Calculated properties

crystal & space group & theory & bulk modulus B$_0$ [GPa] \\
\hline
Bi$_5$Se$_5$S$_2$ & C2/m & r2SCAN+rVV10 & 40 \\
Gd$_2$CCl & P6$_3$/mmc & DFT-r2SCAN & 74 \\
ScRe2 & Fd-3m & DFT-r2SCAN & 236 \\
CaIrB & Pnma & DFT-r2SCAN & 75 \\
La$_3$ZrSb$_5$ & P6$_3$/mcm & r2SCAN+rVV10 & 66 \\
HgNiO$_2$ & R$\bar{3}$m & DFT-r2SCAN & 131 \\
SrIn2P2 & P63/mmc & r2SCAN+rVV10 & 59 \\
Nb$_2$Mn$_3$Co & P6$_3$/mmc & DFT-r2SCAN & 147 \\
Ru3HoC & Pm-3m, No. 221 & DFT-r2SCAN & 237 \\
MoTeSe & P$\bar{3}$m1 & r2SCAN+rVV10 & 44 \\
Ca4ReN4 & P-1 & DFT-r2SCAN & 93 \\
YSb$_3$Te$_6$ & R3m & r2SCAN+rVV10 & 32 \\
ThTc$_2$Si$_2$ & I4/mmm & DFT-r2SCAN & 157 \\
Th$_2$C$_2$As & C2/c & DFT-r2SCAN & 109 \\
Y$_{10}$Ga$_3$Te$_3$ & P$\bar{6}$2m & r2SCAN+rVV10 & 68 \\
indium(I) sulfide & P$\bar{3}$m1 & r2SCAN+rVV10 & 36 \\
NdCdSn & I4/mmm & DFT-r2SCAN & 62 \\
SrPb3 & Pm-3m & DFT-r2SCAN & 40 \\
Rb$_2$Ag$_3$In & Pmma & DFT-r2SCAN & 26 \\
Ti$_4$WIr$_3$ & Im$\bar{3}$m & DFT-PBEsol & 241 \\